HSE06 predicts that a neutral copper antisite on the sulfur site (Cu_S) (next to 2 Cu, 1 Ga and 1 Mn) in CuMnGaS3 in P1 (36 atoms per supercell, pure elements as reference) (remark: doubtful: it includes the strain energy of another functional's geometry) has a formation energy of 3.93 eV.